DFT results

monoclinic NaInSi2O6 [No. 15]; r2SCAN meta-GGA; theoretical energy band gap: 4.5 eV
cubic ZrAuIn [No. 216], (110) face, slab thickness = 11.3 Å; HSE06 hybrid DFT; theoretical energy band gap: 0.0 eV
rhombohedral YRhAl4Ge2 [No. 166], (11-20) face, slab thickness = 4.1 Å; HSEsol; theoretical energy band gap: 0.0 eV
La2GaTe [Cmcm], (001) surface, 13.1 Å film; HSE06 hybrid DFT; theoretical energy band gap: 0.0 eV